We ran DFT (r2SCAN) on La on the Hf sublattice at the (110) twin boundary of monoclinic HfO₂ (Hf-site substitution at 3.6 Å from the boundary plane, charge -1, 1.15 nm² per solute atom) (remark: not checked against measurements; no finite-size charge correction) and found that its ΔE_seg from a substitutional site in bulk HfO₂ (negative = attractive) is -0.35 eV.